{"compound": "Pb2CdSe3", "space_group": "Immm", "method": "vdW-DF-C09", "volume [Å³ per atom]": 26.9}
{"compound": "Hf4PdGa", "space_group": "P4/mcc", "system": "Au replacing Pd, 1 in 4", "method": "r²SCAN+D3(BJ)-ATM", "substitution energy [eV]": 0.31}